LaYO2Te (I4mm) by r2SCAN (remark: signs depend on the cell's orientation) -> second-harmonic coefficient (d33) -2.77 pm/V, second-harmonic coefficient (d31) 2.03 pm/V
Ga4As3P (P-43m) by r2SCAN (remark: signs depend on the cell's orientation) -> second-harmonic coefficient (d14) -83.5 pm/V
Na2BaSi2O6 (P21) by r2SCAN (remark: signs depend on the cell's orientation) -> second-harmonic coefficient (d22) -0.35 pm/V, second-harmonic coefficient (d16) 0.22 pm/V, second-harmonic coefficient (d14) 0.03 pm/V, second-harmonic coefficient (d23) -0.01 pm/V
In2SiTe (I-42d) by r2SCAN (remark: signs depend on the cell's orientation) -> second-harmonic coefficient (d14) -193 pm/V
Ag3PtF7 (Cm) by r2SCAN (remark: signs depend on the cell's orientation) -> second-harmonic coefficient (d13) -10.6 pm/V, second-harmonic coefficient (d11) -6.55 pm/V, second-harmonic coefficient (d33) 4.82 pm/V, second-harmonic coefficient (d31) 4.49 pm/V, second-harmonic coefficient (d32) -0.94 pm/V, second-harmonic coefficient (d12) -0.13 pm/V
Mg2ScSbO6 (R3) by r2SCAN (remark: signs depend on the cell's orientation) -> second-harmonic coefficient (d33) -4.22 pm/V, second-harmonic coefficient (d22) 2.01 pm/V, second-harmonic coefficient (d31) 0.98 pm/V, second-harmonic coefficient (d11) -0.61 pm/V
BiGaTe (Pm) by r2SCAN (remark: signs depend on the cell's orientation) -> second-harmonic coefficient (d12) -47.0 pm/V, second-harmonic coefficient (d11) 38.1 pm/V, second-harmonic coefficient (d32) 26.9 pm/V, second-harmonic coefficient (d31) 17.4 pm/V, second-harmonic coefficient (d33) 14.0 pm/V, second-harmonic coefficient (d13) -8.61 pm/V
Sr2BiIn3O8 (R3m) by r2SCAN (remark: signs depend on the cell's orientation) -> second-harmonic coefficient (d33) 10.5 pm/V, second-harmonic coefficient (d31) 1.66 pm/V, second-harmonic coefficient (d22) 1.05 pm/V